Calculated properties

Q: What does HISS give for the Mn$_{\mathrm{Si}}$ defect in zinc-blende SiC (spin magnetic moments of 2 and 3 μB in charge states +1 and 0, respectively) (remark: such values missed their lab check)?
A: The photoluminescence linewidth at 0 K for recombination of a conduction-band electron with the defect in charge state +1 is 0.40 eV and the photoluminescence linewidth at 0 K for recombination of a valence-band hole with the defect in charge state 0 is 0.36 eV.

Task: estimate the RPBE result for diffusion of the pair of substitutional S and a vacancy on Al sites along the Σ5 (310)[001] symmetric tilt grain boundary in θ-CuAl2 (remark: not checked against measurements; a path might leave an antisite behind).
Answer: diffusion barrier along [1$\bar{3}$0] 2.09 eV, lowest activation energy for migration along the boundary minus that in the bulk 0.46 eV and migration barrier in the easiest direction minus the bulk's, plus the segregation energy -0.95 eV

Task: estimate the r²SCAN+rVV10 result for the sulfur vacancy with an added chlorine atom near the interface of amorphous HfO$_{2}$ deposited on monolayer WS$_{2}$ (d = 1.5 Å from interface 1 into ML WS$_{2}$) (remark: one site in one model; not checked against measurements).
Answer: passivation energy relative to molecular Cl$_{2}$, E$_{F}$ at mid-gap of single-layer WS$_{2}$, negative when exothermic -2.38 eV and passivation reaction energy (negative if exothermic) from HCl, releasing 1/2 H2 (Fermi level at mid-gap of monolayer WS2) -1.42 eV

Task: estimate the rev-vdW-DF2 result for 4L GaSe (AbbA/CaaC/AbbA/BccB) (stacking listed bottom to top, anions in uppercase) (remark: not checked against measurements).
Answer: valence band maximum with respect to the top-surface vacuum level -5.451 eV and CB edge position vs. top vacuum level -4.425 eV

Task: estimate the r²SCAN result for Si on Y's site next to Zr on Y's site in cubic Y2O3 (Ia-3) (charge -2, C1 symmetry, further mode above the host's phonon bands: the only one, largest on an O with 1 Zr, 2 Y and 1 O as neighbours).
Answer: ω$_{harm}$ 731 cm-1

Q: What does HSE06 give for a Si dangling bond (backed by two O and one Si) with added O near the interface of SiO2 on Si0.75Ge0.25(110) strained to Si (1.4 Å into the amorphous SiO2 from interface 1) (remark: one site in one model; the passivant also bonds to other atoms)?
A: The net spin moment of the cell at charge -1 is 0.00 Bohr magnetons, the d$_{min}$ of the O atom (bond to Si, q = -1) is 1.596 angstrom and the intrinsic atomic orbital (IAO) partial charge of O in charge state -1 is -0.92 e.

Q: What does HSE06 (relaxed in HSE06) give for H_i in a-In-Sb-O (In:Sb = 5:1) (average over sites) (remark: a learned potential made the glass; probably too shallow; leaves out levels buried in the valence band, so may be too shallow)?
A: The occupied Kohn–Sham level of H with respect to the conduction-band bottom at charge -1 is -1.75 eV.

Task: estimate the PBEsol ΔSCF on r²SCAN+rVV10 geometries result for a Ga atom (in C2H6GaO3; bonded to O and C, and to 2 O of the surface) of the adsorbed product of the step O-GaMe2* + O3 → O-GaMe(OOOMe)* (earlier: GaMe3 binds at O-H and loses Me as CH4) on α-cristobalite SiO$_{2}$(101) slab with single (Q3) silanols at a coverage of 4.9 nm⁻² (adsorbed at a surface density of 0.61 × 10¹⁴ per cm²) (remark: its lab check passed, but had no case like this; its calibration, in a metal, may not carry over; the product may have lower forms).
Answer: Ga 2p3/2 core ionization energy (relative to the vacuum level of the surface with no adsorbate, calibrated using one experimental peak) 1123.31 eV

Q: What does ωB97M-V/C-PCM//B3LYP-D4 give for aqueous Ge-Ge bond oxidation with H$_{2}$O$_{2}$ as the oxidant in the Ge(SiH$_{3}$)$_{2}$(OH)-GeH$_{3}$ cluster used to model SiGe (microsolvated by 3 additional waters, 1 mol/L etchant, concerted oxidation) (remark: this method missed its lab check; ωB97M-V's barriers for Ge and SiGe are far above those from measured etch rates)?
A: The decadic logarithm of the Eyring–Polanyi rate per bond in s⁻¹ at 25 °C with etchant at 1 mol dm⁻³ is -13.0.

Q: What does RPBE//rev-vdW-DF2 give for the reaction Zr(N(CH3)2)4(g) + 3 [Al(CH3)2Cl]2(g) → ZrAl3(s) + 3 Al(CH3)Cl2(g) + 4 CH3NCH2(g) + 2 H2(g) + 9 CH3(g) (remark: this method missed its lab check, putting depositions too far uphill)?
A: The E$_{elec}$(products) − E$_{elec}$(reactants) is 22.11 eV, the thermodynamic driving force as ΔG of reaction at 200 °C, each gas at 1 bar is 10.87 eV, the thermodynamic driving force as ΔG of reaction at 300 °C, each gas at 1 bar is 8.87 eV and the thermodynamic driving force as ΔG of reaction at 400 °C, each gas at 1 bar is 6.88 eV.

Task: estimate the r²SCAN result for the As-H pair (As on Si's site and interstitial H) in NiSi (Pnma) (MnP type structure, 96-site supercell, 2.20 Å apart, sharing 3 host neighbours, H beside 3 Ni and 1 Si).
Answer: d$_{min}$(H-Ni) 1.68 angstrom

Q: What does HSE06 give for interstitial Co in zinc-blende SiGe (F-43m) (an ordered alloy, charge +1, spin 1, about Td symmetry, nucleus: Si with 4 Ge at 2.40 Å, 4.61 Å from the atom with the most spin, mean of 12 alike) (remark: the isotropic part lacks core polarization)?
A: The smallest-magnitude principal value of the ²⁹Si hyperfine tensor is -3.20 MHz, the middle principal silicon-29 HFC value by magnitude is -3.33 MHz and the silicon-29 hyperfine interaction along the principal axis of strongest coupling is -4.77 MHz.

Q: What does r²SCAN give for an O atom (bonded to 2 In and 2 Zn; 2.77 Å from the defect) at an O vacancy holding one H (charge +1; as H on metal; the missing O was bonded to 2 In and 2 Zn; nearest metals Zn at 1.9 Å, In at 2.1 Å, In at 2.2 Å, Zn at 2.7 Å and Zn at 3.4 Å) in amorphous In-Zn oxide (In:Zn = 1:2) (remark: such values missed their lab check; a learned potential made the glass; includes a lasting rearrangement of the glass)?
A: The C_Q(¹⁷O) is 2.67 MHz and the quadrupolar asymmetry parameter η$_{Q}$ is 0.75.

Q: What does ωB97M-V//ωB97X-D3(BJ) give for the gas-phase oxidative addition Ir(EtCp)(CO) + NH3 → IrH(EtCp)(NH2)(CO)?
A: The Eckart tunneling correction factor for the highest transition state on the singlet pathway at 100 °C is 1, the Eckart tunneling correction factor for the highest transition state on the singlet pathway at 200 °C is 1, the Eckart tunneling correction factor for the highest transition state on the singlet pathway at 300 °C is 1 and the Eckart tunneling correction factor for the highest transition state on the singlet pathway at 400 °C is 1.

Q: What does transition-state theory on r²SCAN+rVV10 give for a single adatom of W on the Cu(111) substrate capped with one pseudomorphic Rh layer (remark: not checked against measurements; the program warned about an electronic state; the slab's magnetism may be an artefact; the added element's arrangement is assumed; the prefactor is assumed, and may be tenfold off)?
A: The single-path rate of place exchange between adatom and surface atom at 25 °C is 500 s⁻¹, the single-path rate of place exchange between adatom and surface atom at 100 °C is 67000 s⁻¹, the single-path rate of place exchange between adatom and surface atom at 250 °C is 1.9e+07 s⁻¹ and the single-path rate of place exchange between adatom and surface atom at 400 °C is 4.8e+08 s⁻¹.

Q: What does LAK on r²SCAN geometries give for an O atom (bonded to 1 In, 1 Ga and 1 Zn at 1.84 to 2.12 Å) in amorphous InGaZnO_x (In/Ga/Zn molar ratio 2/1/3) (sample 7, generated by quenching, no defect introduced) (remark: such values missed their lab check; a learned potential made the glass)?
A: The C_Q(¹⁷O) is 4.43 MHz.